Formula & Symmetry & Theory & Formation energy [eV/atom] \\
\hline
Ga2NP & No. 8 & PET-OMAD-S (machine-learned potential) & -0.28 \\